DFT results

Compound & Symmetry & Case & measured & Functional & Remark & Valence band maximum below the vacuum level [eV] \\
\hline
6H-ZnS & - & (10$\bar{1}$0) slab, 7.5 Å slab & ZnS (phase not stated): ionisation energy 7.5 eV (photothreshold) & HSE06@PBE & - & 5.80 \\
ilmenite-type LiNbO$_{3}$ & - & (0001) slab, 18.9 Å slab & - & PBEsol & - & 6.75 \\
WMoS2Se2 & Cm & sheet, 3 layers & - & PBE+D3(BJ) & doubtful & 3.84 \\
ZnSiCS & - & (11-20) film, about 8 Å thick (on the ordered crystal's own axes), with Se for the outermost S & - & PBE & - & 4.71 \\